When Sn2Si5 in P1 is calculated with TM, the electronic density of states near the Fermi level (within about 0.4 eV) is 0.104 states/eV per atom.
When Sc3Au2AlZn3 in Cm is calculated with MACE-MPA-0 (machine-learned potential) (remark: doubtful: the cell and its end members may not have kept one structure), the energy of mixing ΔE_mix (reference states: Sc3Au2Zn4 and Sc3Au2Al4, both in space group C2/m) is -5.585 meV atom⁻¹.
We ran DFT (PBEsol) on an antimony atom occupying a tellurium lattice site (site 3 of 7) in Cd7ZnSeTe7 in Cm (1/21 substitution) (remark: doubtful: the moment doesn't fit the electron count, so bands are partly filled on this k-mesh) and found that its calculated HOMO-LUMO gap is 0.000 eV.
When CaY2Au2CuIn3 in Amm2 is calculated with PET-OMat-S (machine-learned potential), the shear modulus (VRH average) is 36.23 GPa, the Hill-averaged Young's modulus is 92.54 GPa, the polycrystalline Poisson's ratio ν (Hill average) is 0.277, the longitudinal wave velocity of the polycrystalline aggregate is 3.763 km/s, the polycrystalline shear wave velocity is 2.089 km/s and the Debye characteristic temperature from elastic data is 244.8 K.
When a tantalum atom occupying a titanium lattice site in Ti2CrZn in P4/mmm (1/16 substitution) is calculated with r2SCAN meta-GGA, the electronic density of states near the Fermi level (within about 0.4 eV) is 0.941 states/eV per atom.
When MgCuAgTiS4 in I-4 is calculated with PET-OMat-S+D3(BJ) (machine-learned potential), the Debye characteristic temperature from elastic data is 235.2 K.
When ZrW2CrMo2N6 in P312 is calculated with MACE-MPA-0 (machine-learned potential), the shear modulus (VRH average) is 125.0 GPa, the Hill-averaged Young's modulus is 331.8 GPa, the elastic stiffness constant C11 is 441.3 GPa, the elastic stiffness constant C12 is 206.4 GPa, the elastic stiffness constant C13 is 234.7 GPa and the elastic stiffness constant C33 is 742.4 GPa.
We ran r2SCAN+D3(BJ)-ATM on the (10-10) surface of Cu2Al in P-3m1 (14.2 Å film) (remark: doubtful: the cells may differ in a second way, such as a distortion that only some of them made, so their differences needn't come from the stated change) and found that its surface energy per unit area is 1.9 J m-2.
We ran HSE06 hybrid DFT on a silver atom occupying a palladium lattice site (site 3 of 3) in FePd3 in C2/m (1/24 substitution) and found that its electronic density of states near the Fermi level (within about 0.4 eV) is 0.361 states/eV per atom, its spin polarization P close to the Fermi level is -45.31 %, its total magnetization of the cell is 35.22 Bohr magnetons and its max. atomic spin moment ms is 3.834 Bohr magnetons.
We ran PET-MAD-S 1.6 (machine-learned potential) on MgCd3STe3 in P3m1 and found that its mean atomic volume is 32 Å^3/atom.
When a copper atom occupying a calcium lattice site in CaInAlF6 in P312 (1/6 substitution) is calculated with r2SCAN meta-GGA, the cell parameter a is 5.522 Å, the lattice constant c is 5.703 Å, the avg. dopant–NN distance (6 neighbors) is 2.060 Å and the relative variation of the volume per atom is -1.366 %.
When a cadmium atom occupying an indium lattice site in Sc3InO2 in Pmmn (1/4 substitution) is calculated with r2SCAN+D3(BJ), the substitution energy is 0.5 eV.